Simulation summary

Within HSE06, S at the O position neighboring In at the Ga position (S<sub>O</sub>–In<sub>Ga</sub>) in beta-gallium oxide (charge +1, spin 1/2, on the O site with 3 Ga at a mean 1.91 Å and the Ga site with 6 O at a mean 2.00 Å, about C1 symmetry, nucleus: S with 2 Ga at 2.23 to 2.34 Å, 1 O at 2.39 Å and 1 In at 2.53 Å, part of the defect and with the most spin) (remark: this charge is never the stable one) is found to have a quadrupole coupling constant (QCC) eQV_zz/h for sulfur-33 of -29.2 MHz, an electric field gradient asymmetry parameter of 0.43, a spin density integrated over the atom's Voronoi cell of 0.473 electrons, a s contribution to the site's PAW-sphere spin magnetisation of 0.027 electrons, a p contribution to the site's PAW-sphere spin magnetisation of 0.300 electrons and a d-orbital spin population in the atom's PAW sphere of 0.002 electrons.
Si at the Ga position neighboring Fe at the Ga position (Si<sub>Ga</sub>–Fe<sub>Ga</sub>) in wurtzite gallium nitride (most stable geometry for each charge state) was studied in HSE06 (remark: not checked against measurements), where its relaxation volume in charge state 0 equals -2.8 Å³, its strain derivative of the formation energy in charge state 0 under tensile biaxial strain in the (001) plane equals 41 meV/%, its strain derivative of the defect formation energy for uniaxial stress along [100] (tensile strain positive), charge state 0, minimum over defect orientations equals -2 meV/% and its highest slope of formation energy vs. tensile strain among defect orientations, uniaxial stress along [100], charge 0 equals 27 meV/%.
Within PBEsol ΔSCF on r²SCAN+rVV10 geometries, a surface Hf atom (bonded to 6 O, and to F of the adsorbate; 1.8 Å below the adsorbate-free surface's top heavy atom; one of 2 alike) beside reacted XeF2 (split into Xe (with no bond to the surface) and 2 × F (on Hf)) on hydroxylated monoclinic HfO2(-111), with 2.3 terminal OH, 2.3 bridging OH and 2.3 H2O per nm² (coverage 0.76 per nm²) (remark: its lab check passed, but had no case like this; other products may be lower; less sure for a transition metal in a compound) is found to have a XPS chemical shift of Hf 4f7/2 from the substrate component of 0.18 eV.
Within HSE06, Ti at the Hf position neighboring C at the O position (Ti<sub>Hf</sub>–C<sub>O</sub>) in ordered Hf<sub>0.5</sub>Zr<sub>0.5</sub>O<sub>2</sub> (space group Pc, No. 7) (ordered phase of the alloy, minimum-energy defect configuration at each q) (remark: its two charges lie on unlike sites or axes; not checked against measurements) is found to have a (+2/-2) charge transition level above the VBM at -1.5% hydrostatic volume change of 3.343 eV, a (+2/-2) charge transition level above the VBM at +1.5% hydrostatic volume change of 3.301 eV, a thermodynamic transition level ε(+2/-2) relative to the valence band maximum under -2% biaxial strain in the (001) plane of 3.337 eV, a thermodynamic transition level ε(+2/-2) relative to the valence band maximum under +2% biaxial strain in the (001) plane of 3.297 eV, a CTL (+2/-2) referenced to the valence band edge at -1% strain, uniaxial loading along [100] of 3.317 eV and a CTL (+2/-2) referenced to the valence band edge at +1% strain, uniaxial loading along [100] of 3.321 eV.
Within HSE06 on r²SCAN geometries, an O atom (bonded to 1 In and 3 Zn; 3.46 Å from the defect) at an O vacancy holding two H (charge 0; as two H on metals; the missing O was bonded to 1 Ga and 3 Zn; nearest metals Zn at 1.9 Å, Zn at 2.0 Å, Zn at 2.5 Å, Ga at 3.2 Å and Zn at 3.3 Å) in amorphous mixed oxide of indium, gallium and zinc in the atomic proportions 2:1:3 (remark: such values missed their lab check; a learned potential made the glass) is found to have a C_Q (e²qQ/h) of ¹⁷O of 1.34 MHz.
Ti on Zr's site in monoclinic ZrO2 (space group P21/c) (charge -1, spin 1/2, about C1 symmetry, nucleus: O with 2 Zr at 2.01 to 2.12 Å and 1 Ti at 2.05 Å, 2.05 Å from the atom with the most spin) was studied in HSE06, where its smallest-magnitude principal value of the ¹⁷O hyperfine tensor equals 0.51 MHz, its intermediate-magnitude principal value of the ¹⁷O hyperfine tensor equals 5.98 MHz, its oxygen-17 hyperfine interaction tensor eigenvalue farthest from zero equals 6.78 MHz and its A<sub>iso</sub>^core(¹⁷O) equals 0.13 MHz.
Within PBEsol + Landauer transport, Zn substituting for Ni at the Σ3 (111)[1-10] symmetric tilt grain boundary in CsCl-type NiAl (1.76 solute atoms per nm²) (remark: the same calculation in r2SCAN missed its lab check on pure metals' clean boundaries; may not be converged) is found to have an increase in resistance-area product over the clean boundary of 0.038 fΩ m², a RA product of 0.717 fΩ m², a mean electron reflectivity of 43.7 % and a Landauer–Büttiker conductance per unit area of 0.6099 ×10¹⁵ S/m².
Mo(PF3) adsorbed on Mo/N-terminated β-Mo2N(001) was studied in rev-vdW-DF2, where its sum of net atomic Bader charges over the adsorbate equals -0.48 e and its adsorbate-induced work function change, one adsorbate per 1.08 nm² equals 0.15 eV.
Within r²SCAN+rVV10, a gain peak (mostly the umbrella of CH3 bonded to N) in the infrared difference spectrum (after less before, reacting groups only, field normal to the surface, 20 cm-1 line width) of the step Ti(NMe2)4 → Ti(NMe2)3* + NMe2* on pristine Ru(0001) slab (in-plane cell area of 1.0 nm²) (remark: not checked against measurements; the product may have lower forms) is found to have an IR intensity increase ΔI per cell, as one line of the same peak height of 2.5 km/mol.
The reaction O-Zr(NEtMe)3* + H2O + H2O → O-Zr(NEtMe)2(OH)* + HNEtMe + H2O (co-reactant's ligand exchange; following O-H* + Zr(NEtMe)4 → O-Zr(NEtMe)3* + HNEtMe; the grafted Zr is bonded to one O and one OH of the surface) on SiO<sub>2</sub>(101) (α-cristobalite, 4.9 single silanols/nm²) (in-plane supercell area of 1.63 nm²) was studied in HSE06-D3(BJ)//r²SCAN+rVV10 (remark: not checked against measurements), where its ΔE<sub>coads</sub>, both molecules before reaction, negative if bound equals -1.29 eV and its final-state energy with the by-product desorbed, referenced to the isolated reactants (best site found) equals -0.59 eV.
the N-for-O substitution in the near-interface region of SiO<sub>2</sub> on polar-oriented 4H-SiC (0.9 Å into the a-SiO<sub>2</sub> from interface 1, (0001) Si face of 4H-SiC in contact with SiO<sub>2</sub>, bonded to 2 Si) was studied in HSE06 (remark: one site in one model; this method missed its lab check), where its a<sub>iso</sub> (14N, atom with the most spin, q = 0) equals 23.7 MHz.
an O vacancy with added H and OH near the interface of SiO2 on Si0.75Ge0.25(001) strained to Si (distance from interface 1 into the Si<sub>0.75</sub>Ge<sub>0.25</sub>: 0.3 Å) was studied in r2SCAN (remark: one site in one model; this method missed its lab check), where its Si-H bond distance, charge state 0 equals 1.511 angstrom, its harmonic Si-H stretch wavenumber, charge state 0 equals 2013 cm-1, its anharmonic ν̃(Si–H) stretch, charge state 0 equals 1930 cm-1, its harmonic Si–²H stretching frequency, charge state 0 equals 1448 cm-1 and its anharmonic Si-D LVM wavenumber, q = 0 equals 1405 cm-1.
An ordered monolayer of the silanetriol C7H10O3Si (O-H* + R-Si(OH)3 → O-Si(OH)2R* + H2O, R = benzyl) on OH/NH-terminated β-Si<sub>3</sub>N<sub>4</sub>(0001) (6.0 and 6.0 nm⁻², respectively) (2 molecules/nm², 1 per cell) was studied in rev-vdW-DF2 (remark: this kind of calculation missed its lab check; the silanes aren't cross-linked), where its adlayer thickness from the outermost atom of the uncoated surface to that of the adsorbates, disregarding hydrogen equals 4.1 angstrom.
One H2O molecule in amorphous phase of GeS<sub>2</sub> (closest guest–host pair H···S at 2.27 Å, in one cell's bottleneck centred 1.6 Å from the nearest atom of the glass without the guest) was studied in rev-vdW-DF2 on r²SCAN+rVV10 geometries (remark: not checked against measurements; a learned potential made the glass; a lower path may be missing), where its permeation activation energy E<sub>P</sub> (maximum along the most favorable pathway through the glass, measured from the free gas) equals 0.08 eV and its diffusion barrier (highest point on the lowest-barrier path through the glass, relative to the lowest-energy site) equals 0.77 eV.
A Ge atom (bonded to 3 Ge at 2.43 to 2.45 Å; 0.0 Å from the defect's centre; 1.0 Å into the Ge from the interface) at a Ge dangling bond (backed by three Ge) (charge 0; spin moment 1 μB; 1.0 Å into the Ge from the interface) in a stack of GeO<sub>2</sub> film on the Ge(111) substrate was studied in HSE06 (remark: one small model of the interface), where its ground-state IAO charge of Ge equals 0.07 e.
Within r²SCAN ΔSCF on r²SCAN+rVV10 geometries, a surface Mo atom (bonded to 10 Mo, and to C of the adsorbate; 0.1 Å above the adsorbate-free surface's top heavy atom) beside intact adsorbed CF3 on bare Mo(110) (coverage 0.89 per nm²) (remark: its lab check passed, but had no case like this) is found to have a Mo 3d5/2 core-level binding energy (CLBE, Fermi-level reference, aligned to one measured peak) of 227.64 eV, a XPS chemical shift of Mo 3d5/2 from the substrate component of -0.25 eV, an initial-state contribution to the Mo 3d5/2 core-level shift relative to the substrate peak of -0.19 eV and a final-state contribution to the Mo 3d5/2 core-level shift relative to the substrate peak of -0.06 eV.